First-principles data

Q: What does HSE06 give for orthorhombic Nb2Pd [Fmmm]?
A: The density of electronic states g(E) within roughly 0.2 eV on either side of the Fermi level is 0.577 states/eV per atom and the average v_F is 6.127 10⁵ m/s.